First-principles data

crystal & symmetry & method & result \\
\hline
CdGaON & Pca2_1 & DFT (r2SCAN) & refractive index na (E ∥ a) 2.402; refractive index nb (E ∥ b) 2.375; refractive index nc (E ∥ c) 2.388 \\
Ba2ScO3F & I4mm & DFT (r2SCAN) & refractive index for light polarized perpendicular to the c axis 1.931; refractive index nc (E ∥ c) 1.889 \\
La5Y3O12 & I2_12_12_1 & DFT (r2SCAN) & refractive index na (E ∥ a) 1.985; refractive index nb (E ∥ b) 1.980; refractive index nc (E ∥ c) 1.984 \\
ordered Mg0.4Cd0.2Zn0.4S & I-4m2 & DFT (r2SCAN) & refractive index for light polarized perpendicular to the c axis 2.173; refractive index nc (E ∥ c) 2.155 \\